Computed values

Compound  Symmetry  System  Functional  Remark  Result
clean Ru(0001)  -  reaction CoCp(CO)2 → Co(C5H5)(CO)* + CO* (CoCp(CO)2 = dicarbonyl(cyclopentadienyl)cobalt) at a full inhibitor layer of (dimethylamino)trimethylsilane (bound by SiMe3(NMe2) → SiC5H14N* + ½ H2; 1.9 per nm²), simulation cell cross-section 1.57 nm²  optB88-vdW//r²SCAN+rVV10  not checked against measurements; the inhibitors move aside, over an unknown barrier  energy change of reaction from isolated reactants to adsorbed products -2.31 eV
B1 magnesium oxide  -  complex formed by a missing magnesium atom and a missing oxygen atom (VMg–VO), charge -1, spin 1/2, about C4v symmetry, nucleus: Mg with 5 O at 2.04 to 2.09 Å, with the most spin  PBEsol on HSE06 geometries  -  magnesium-25 quadrupole coupling constant eQV_zz/h 4.50 MHz; atomic spin population (Voronoi partitioning) 0.167 electrons
gaseous NF2⁺  -  singlet, cation of: nitrogen difluoride  ωB97X-D3(BJ)  -  distance from central N to ligand F 1.240 Å; F–N–F valence angle 108 deg
the gas-phase protolysis ZrCl4 + HI → ZrCl3I + HCl  -  -  CCSD(T)//ωB97X-D3(BJ)  the same calculation in ωB97M-V missed its lab check on transition metals' reaction enthalpies  ΔH_rxn at 298 K 9.2 kJ mol⁻¹
amorphous In-Ga-Zn oxide (In:Ga:Zn = 2:2:1)  -  Ga atom (bonded to 4 O; 3.09 Å from the defect) at interstitial H (charge -1; as a hydroxyl; nearest metals Zn at 2.4 Å, In at 2.7 Å, In at 2.8 Å, Ga at 2.9 Å and In at 3.1 Å)  r2SCAN  not checked against measurements; a learned potential made the glass; metals trap two of the electrons, and in HSE06 such forms are almost never as stable as charge +1; without the cell's charged background, about 0.2 eV higher per unit of positive charge; with the core hole its sign may differ  initial-state ΔBE(Ga 1s) vs. the Ga mean in the defect-free film 0.12 eV; initial-state gallium 1s core-electron binding energy minus that of the same atom without the defect -0.10 eV
α-quartz SiO2  P3221  C on O's site next to C on O's site, charge +1, spin 1/2, about C1 symmetry, nucleus: C with 1 C at 1.30 Å and 2 Si at 1.87 Å, part of the defect and with the most spin  r²SCAN on HSE06 geometries  this charge is never the stable one  atomic spin population (Voronoi partitioning) 0.336 electrons
CNH2 on Si-terminated h-MoSi2(10-11)  -  -  RPBE//rev-vdW-DF2  the same calculation in rev-vdW-DF2 missed its lab check  E_f [CH4(g)/NH3(g)/H2(g) reference] 2.01 eV
rhodium  Fm-3m, cubic  Rh-site Si at the (111) ISF  PBEsol on r²SCAN geometries  not checked against measurements  E_seg at the site nearest the fault plane, negative for binding -0.125 eV
hydroxylated monoclinic ZrO2(-111), with 4.5 bridging OH per nm²  -  reaction O-H* + MoO2Cl2 → O-MoO2Cl* + HCl at a full inhibitor layer of aniline (bound by aniline + OH* → C6H6N* + H2O; 2.3 per nm²), less one molecule per cell,, 1.33 nm² cell, gas at 10 Pa  transition-state theory on HSE06-D3(BJ)//r²SCAN+rVV10  not checked against measurements; no saddle was found; the products lie above the transition state; with estimated vibrations  log10 of the net turnover frequency in s⁻¹ at 250 °C, neglecting competing reactions 4.1; log10 of the net turnover frequency in s⁻¹ at 400 °C, neglecting competing reactions 4.2; log10 of the net turnover frequency in s⁻¹ at 550 °C, neglecting competing reactions 4.1
wurtzite Al0.67Sc0.33N with 8.33% In on the cation sublattice  -  zero external stress, random alloy modelled by one Al28Sc16In4N48 SQS  LDA  -  ε⊥^S (static, E ⊥ c) 10.09; static dielectric constant parallel to c at constant strain, ε∥^S 13.71
amorphous In-Ga-Zn-O (In:Ga:Zn = 2:3:1)  -  Ga atom (bonded to 4 O; 3.71 Å from the defect) at an O vacancy holding one H (charge +1; as H on metal; the missing O was bonded to 1 In, 2 Ga and 1 Zn; nearest metals Ga at 2.0 Å, Ga at 2.2 Å, Zn at 2.2 Å, In at 2.6 Å and Ga at 2.9 Å)  LAK on r²SCAN geometries  such values missed their lab check; a learned potential made the glass; includes a lasting rearrangement of the glass; the sign means little, as η is near 1  ⁷¹Ga quadrupole coupling constant (C_Q) 7.5 MHz
bixbyite In2O3  Ia-3  Mn on In's site, on the 24d site with 6 O neighbours at a mean 2.19 Å  DD-RSH-CAM  a lower state may be missing; this method missed its lab check on levels  zero-phonon energy for electron capture at a centre of charge +1 2.23 eV; reorganization energy for electron capture by the q = +1 defect 1.47 eV; avg. phonon energy (e⁻ capture at q = +1) 63 meV; lower bound on the Huang–Rhys factor S for electron capture in charge state +1 23.3; classical barrier height Eb for radiationless electron capture at defect charge +1 0.10 eV
dissociation of cyclo[C(CH3)CH2CH2CH2CH2]* into cyclo[C(CH3)CH2CH2CH2CH]* and H* on the Si-terminated PtSi(011) surface (axes b < a < c)  -  -  harmonic transition-state theory on rev-vdW-DF2  this method missed its lab check on barriers  base-10 logarithm of the forward reaction rate constant in s⁻¹ at 200 °C 1.9; base-10 logarithm of the forward reaction rate constant in s⁻¹ at 300 °C 3.9; base-10 logarithm of the forward reaction rate constant in s⁻¹ at 400 °C 5.3; log10 of the reverse rate constant in s⁻¹ at 300 °C, per site at unit coverages 0.9
electron-induced dipolar dissociation of gaseous RhF2(OH) into RhF2⁺ and OH⁻  -  -  r²SCAN-D4//ωB97X-D3(BJ)  not checked against measurements  reaction threshold energy from thermochemistry at 0 K 11.37 eV
orthorhombic antipolar HfO2 (space group No. 61, Pbca) containing aluminum on 6.25% of its cation sites and charge-balancing oxygen vacancies on 1.56% of its O sites  -  epitaxial constraint: polar phase (001), biaxial strain -2%, orientation of lowest energy for this phase, 1 SQS, Hf30Al2O63  r²SCAN+rVV10  not checked against measurements  energy relative to the polar orthorhombic Pca2_1 film -24.9 meV per formula unit
F on O's site in amorphous In-Ga oxide (In:Ga = 1:2)  -  at an O site originally bonded to Ga at 1.78 Å, In at 2.05 Å, In at 2.12 Å, Fermi level at the conduction band minimum, against ½F2 and ½O2  HISS  a learned potential made the glass; not checked against measurements; one site in one model  E_f (q = +1) -0.09 eV